| Compound | Space group | Method | Remark | m_e* [m_e] |
|---|---|---|---|---|
| Sr3CaHg2Ge2 | P-4m2 | HSE | doubtful: the gap is so narrow that the bands may be inverted | 0.09 |
| H6 Lu1 Na1 Ru1 | #216 | TM | - | 0.69 |
| Bi1 Ge2 Sb1 Se6 | #146 | optPBE-vdW | doubtful: the gap is so narrow that the bands may be inverted | 0.10 |
| Al2 Ca1 Se1 Te3 | #1 | DFT-LDA | doubtful | 0.54 |
| Cs1 K1 Li1 Te4 V1 | #82 | r2SCAN+SOC | - | 1.36 |
| O6 Pb1 Sr1 Te1 | #149 | DFT-LDA | - | 0.40 |
| Na2Mg2PAs | P4mm | r²SCAN | - | 0.21 |
| ordered InP0.8As0.2 | #44 | r²SCAN | - | 0.06 |
| SrIn2PbCl6 | R3 | r²SCAN | - | 1.17 |
| RbHI2 | C2/c | rVV10 | - | 0.33 |
| Ba1 Mg1 Te2 | #166 | MGGAC | - | 0.41 |
| Ca1 Cd1 Mg2 O4 | #65 | WC | - | 0.29 |
| SiBiTe3 | R-3 | r2SCAN+D3(BJ)-ATM | - | 0.15 |
| B2 Ba2 S5 | #1 | r²SCAN | doubtful | 2.00 |
| Mn1 O2 Sr2 Te2 Zn1 | #8 | r2SCAN+rVV10 | - | 1.23 |
| Ge1 Na2 S3 Te1 Zn1 | #8 | HSE | - | 0.25 |
| Li1 Na2 Rb1 Se2 | #99 | GGA-PBEsol | - | 0.24 |
| Ca1 O3 Pd1 | #186 | r²SCAN | doubtful | 3.04 |
| Bi1 Mg2 O6 Y1 | #146 | r2SCAN+rVV10 | - | 0.53 |
| HfPtTi2S8 | P3m1 | r2SCAN+rVV10 | - | 0.91 |
| Cu2NiSiO4 | P2/m | GGA-PBEsol | - | 1.71 |
| Hg1 Mg2 Se8 Zn5 | #156 | r2SCAN+rVV10 | - | 0.13 |
| Ge2 Pt3 Si1 Ti3 | #156 | GGA-PBEsol | - | 0.54 |
| Cs1 F6 Pb2 Rb1 | #6 | GGA-PBEsol | doubtful | 1.01 |
| Ba1 Hf1 O8 Sb2 | #12 | r2SCAN+D3(BJ) | - | 0.48 |
| Ca2 I1 Sb1 | #166 | revTPSS | - | 0.39 |
| PbTaNbO6 | Cm | rVV10 | - | 1.16 |
| Br6 S1 Tl2 | #225 | DFT-LDA | - | 0.25 |
| LuMoN3 | Ama2 | GGA-PBEsol | - | 1.00 |
| Al2 As1 In4 P5 | #156 | GGA-PBEsol | - | 0.08 |
| Al1 In2 N4 Sc1 | #166 | r²SCAN | - | 0.56 |
| F6 Pd1 Sr1 | #148 | N12 | doubtful | 3.25 |